DFT results

Crystal  Symmetry  Case  Theory  Remark  Result
V_S near the a-HfO$_{2}$/1L-MoS$_{2}$ interface  -  1.5 Å into the monolayer MoS2 from interface 1, total charge +2, reaction: H in the S vacancy + H on a nearby anion → the vacancy + H2  HISS + transition-state theory with a kT/h prefactor  one path at one site in one model; the H2 is bound to the site; not checked against measurements  log10(k$_{f}$/s⁻¹) with zero-point energy correction at 125 °C 8.8; log10(k$_{f}$/s⁻¹) with zero-point energy correction at 400 °C 10.7
In-Ga-Zn oxide (amorphous, 5:1:6 metal atomic ratio)  -  O atom (bonded to 3 In and 1 Zn; 3.58 Å from the defect) at interstitial H (charge +1; as a hydroxyl; nearest metals In at 2.4 Å, Zn at 2.5 Å, In at 2.6 Å, In at 2.7 Å and In at 3.0 Å)  HSE06 on r2SCAN geometries  such values missed their lab check; a learned potential made the glass  C_Q(¹⁷O) 2.65 MHz
diffusion of ruthenium along the Σ3 (111)[1$\bar{1}$0] symmetrical tilt grain boundary in face-centered cubic rhodium  -  -  r2SCAN meta-GGA  this method missed its lab check  sum of migration energy along [1$\bar{1}$0] and any defect formation energy 3.52 eV; sum of migration energy along [11$\bar{2}$] and any defect formation energy 3.52 eV
MgO  Fm$\bar{3}$m  complex of a substitutional Sc impurity at the Mg site and a substitutional Sc impurity at the Mg site (ScMg–ScMg), charge +1, spin 1/2, about D2h symmetry, nucleus: Sc with 6 O at 2.11 to 2.17 Å, part of the defect and with the most spin, mean of 2 alike  DD-PBE0 on HSE06 geometries  -  local spin population from Voronoi analysis 0.394 electrons